First-principles data

Zr$_{2}$PtGe$_{2}$ (P4/mbm), (100) facet, 9.8 Å thin film
functional: DFT (r2SCAN)
density of states N(E) averaged over approximately E$_{F}$ ± 0.2 eV: 0.569 states/eV per atom

SrGe$_{2}$P$_{2}$ (R$\bar{3}$m), atomically thin sheet, 2 layers thick
functional: HISS
remark: doubtful: this k-mesh is coarse for a metal
IP: 4.11 eV

Ag4Hg2Sn2Se3S5 (P1)
functional: SevenNet-0 (machine-learned potential)
volume: 26.9 A^3/atom

Y$_{5}$Ru$_{4}$Ga (P4/mmm)
functional: PET-OMAD-S (machine-learned potential)
volume: 19.6 A^3/atom